{"compound": "MgZnO2, Pmc2₁ phase, with 12.5% of Mg replaced by Mo (2.6 × 10^21 cm^-3)", "system": "ordered alloy, periodic array of neutral dopants, at the undoped r2SCAN lattice, site symmetry 1, no spin-orbit coupling", "method": "TASK on r²SCAN geometries", "remark": "not checked against measurements; the host is distorted throughout the cell; another form is close in energy, and other methods may prefer it", "mean energy of the second-lowest majority-spin Mo d level in the conduction band above the valence band edge [eV]": 5.12, "onset of the second-lowest majority-spin Mo d-derived conduction-band level above the VBM [eV]": 4.61, "E_top of the second-lowest majority-spin Mo d conduction-band level − E_VBM [eV]": 6.60, "electron occupancy of the next-to-lowest majority-spin Mo d level lying in the conduction band [%]": 0.0, "second-lowest majority-spin Mo d conduction-band level weight on Mo [%]": 55}